Calculated properties

WMo3S12, isolated sheet
functional: DFT (PBE)
density of electronic states g(E) within roughly 0.2 eV on either side of the Fermi level: 0.349 states/eV per atom